According to r2SCAN, Rh6WMg (P4/mmm) has a resistivity times mean free path along worst axis of 8.85 ×10⁻¹⁶ Ω m². At the r2SCAN level, Sc5Si2Te2 (Cmce) shows a resistivity times mean free path along worst axis of 41.2 ×10⁻¹⁶ Ω m² and a spin polarisation of current of 12 %. At the r2SCAN level, Nb2FeB2 (Cmmm) shows a resistivity times mean free path along worst axis of 25.7 ×10⁻¹⁶ Ω m² and a spin polarisation of current of -10 %. According to r2SCAN, MgSc2Y (Immm) has a resistivity times mean free path along worst axis of 24.2 ×10⁻¹⁶ Ω m². At the r2SCAN+rVV10 level, ZrLaSb (P4/nmm) shows a resistivity times mean free path along worst axis of 74.6 ×10⁻¹⁶ Ω m² and a spin polarisation of current of 23 %. At the r2SCAN level, Sn2InMg7 (I4/mmm) shows a resistivity times mean free path along worst axis of 67.5 ×10⁻¹⁶ Ω m². At the r2SCAN level, Ru8Y3B6 (Fmmm) shows a resistivity times mean free path along worst axis of 17.8 ×10⁻¹⁶ Ω m² and a spin polarisation of current of 5 %. At the r2SCAN level, Ni6Sc2Si (P-3m1) shows a resistivity times mean free path along worst axis of 21.2 ×10⁻¹⁶ Ω m². At the r2SCAN level, NbGeSb (P4/nmm) shows a resistivity times mean free path along worst axis of 58.7 ×10⁻¹⁶ Ω m². According to r2SCAN, Pt3CuAg2 (P-3m1) has a resistivity times mean free path along worst axis of 17.6 ×10⁻¹⁶ Ω m². At the r2SCAN level, Fe2TmB2 (I4/mmm) shows a resistivity times mean free path along worst axis of 15.3 ×10⁻¹⁶ Ω m² and a spin polarisation of current of 59 %. According to r2SCAN+U+rVV10, CuAgRb2Br4Cl2 (I4/mmm) has a resistivity times mean free path along worst axis of 151 ×10⁻¹⁶ Ω m².